Calculated properties

* ordered Ga0.5Al1.5NP (11-20) surface in #156, 3.5 Å slab: HISS calculated band gap 3.94 eV